the BiCs₂RbTe₃ (120) surface (Pnma, orthorhombic) was studied in r2SCAN+rVV10 (remark: perhaps lowered by a distortion), where its surface formation energy equals 0.24 J/m^2.
The (110) surface of Os3GaAlGe3 (P-4) was studied in r2SCAN (remark: may be polar), where its surface formation energy equals 2.07 J/m^2.
the copper(I) vanadate (120) surface (Pmn2₁, orthorhombic) was studied in r2SCAN (remark: perhaps lowered by a distortion), where its surface formation energy equals 0.37 J/m^2.
the ordered KTl₂LaSe₀.₂₅S₂.₇₅ (001) surface (Pm, monoclinic) was studied in r2SCAN+rVV10, where its surface formation energy equals 0.19 J/m^2.
Within r2SCAN, the (001) surface of Ti7Ta5C9 (Cm) is found to have a surface formation energy of 2.99 J/m^2.
the FeB-type zirconium monosilicide (001) surface was studied in r2SCAN, where its surface formation energy equals 1.89 J/m^2.
the half-Heusler AuMgSn (331) surface was studied in r2SCAN, where its surface formation energy equals 0.90 J/m^2.
Within r2SCAN+rVV10, the Cl₁₀Sn₇Te₂ (010) surface (P1, triclinic) is found to have a surface formation energy of 0.25 J/m^2.
Within r2SCAN+rVV10, the Au₂Ta (110) surface (I4/mmm, tetragonal) is found to have a surface formation energy of 1.45 J/m^2.
Within r2SCAN, the AlFeN₄Pr₂ (101̄) surface (P2₁/m, monoclinic) is found to have a surface formation energy of 1.10 J/m^2.
Within r2SCAN+rVV10, the Be₂SiTe₄ (112) surface (I4̄, tetragonal) is found to have a surface formation energy of 0.57 J/m^2.
Within r2SCAN, the ordered Hg₀.₂₅Cd₀.₇₅Sb₀.₇₅As₀.₅P₀.₇₅ (112̄) surface (P2₁, monoclinic) (remark: may be polar) is found to have a surface formation energy of 0.49 J/m^2.
Within r2SCAN+rVV10, the Cd₂HgPoTe₂ (101̄2) surface (P3m1, trigonal) is found to have a surface formation energy of 0.34 J/m^2.
the CuF₂O₂Rb₃ (170) surface (Cmcm, orthorhombic) was studied in r2SCAN+rVV10, where its surface formation energy equals 0.39 J/m^2.
The (100) surface of HoScZn (Pnma) was studied in PBEsol, where its surface formation energy equals 1.36 J/m^2.
the Fe₂Nb₂SnTe (101) surface (P4̄m2, tetragonal) (ISPIN = 1) was studied in r2SCAN+rVV10 (remark: may be polar), where its surface formation energy equals 2.19 J/m^2.
Within r2SCAN, the FK₂Na₅ (0001) surface (P3̄m1, trigonal) (remark: perhaps lowered by a distortion) is found to have a surface formation energy of 0.20 J/m^2.
Within r2SCAN+rVV10, the (101) surface of defect chalcopyrite CdAl2Te4 (I-4) (remark: may be polar) is found to have a surface formation energy of 0.50 J/m^2.
The (310) surface of BeTa2SiO8 (I-4m2) was studied in r2SCAN, where its surface formation energy equals 1.29 J/m^2.
the B₂BeCN₄ (101̄) surface (Cm, monoclinic) was studied in r2SCAN+rVV10 (remark: may be polar), where its surface formation energy equals 2.20 J/m^2.
Within r2SCAN, the AlAs₄CuGeSi (001) surface (I4̄, tetragonal) is found to have a surface formation energy of 0.82 J/m^2.
Within r2SCAN, the Al₃CuSb₂Te₂ (001) surface (P4̄m2, tetragonal) is found to have a surface formation energy of 0.31 J/m^2.
Within r2SCAN, the (310) surface of (SF3)(BF4) (I-42m) is found to have a surface formation energy of 0.03 J/m^2.
the As₂CdGaK (011) surface (Pnma, orthorhombic) was studied in r2SCAN+rVV10, where its surface formation energy equals 0.52 J/m^2.
The (001) surface of Hf2ZrTcO (P4/mmm) was studied in PBEsol, where its surface formation energy equals 1.54 J/m^2.
The (11-6) surface of La9BiP6S2 (P2/m) was studied in r2SCAN, where its surface formation energy equals 0.64 J/m^2.
the CuLiSb (101̄2) surface (P6₃mc, hexagonal) was studied in r2SCAN, where its surface formation energy equals 0.54 J/m^2.
The (20-1) surface of Ti3SnO8 (C2/m) was studied in r2SCAN, where its surface formation energy equals 0.34 J/m^2.
Within r2SCAN, the Ru₄Sc₃Sn (001) surface (P4/mmm, tetragonal) is found to have a surface formation energy of 2.00 J/m^2.
Within r2SCAN, the (111) surface of Ni7Pt (Fm-3m) is found to have a surface formation energy of 1.99 J/m^2.
the α-quartz germanium dioxide (0001) surface (P3₁21, trigonal) was studied in r2SCAN, where its surface formation energy equals 0.84 J/m^2.
The (11-20) surface of K4Sn2Sb2BrCl (R3m) was studied in r2SCAN+rVV10, where its surface formation energy equals 0.46 J/m^2.